Simulation summary

At the ωB97X-D3(BJ) level, gaseous InMe(acac) (name: (acetylacetonato)(methyl)indium) shows a ZPVE of 4.029 eV.

At the TASK on r2SCAN+rVV10 geometries level, a shorted PbTiO3-based FeCAP (P4mm phase, (001) orientation) with Ag(001) electrodes (17 cation planes thick, ending in PbO, fcc Ag strained to fit the film, abrupt single-domain model) (remark: not checked against measurements; the electrode is strained by up to 5.0%; sensitive to the k-mesh; a band edge is near the Fermi level in r2SCAN+rVV10, so carriers may spill into the film) shows an out-of-plane electric field E_film (negative if opposed to the polarization P) of -5.3 MV/cm.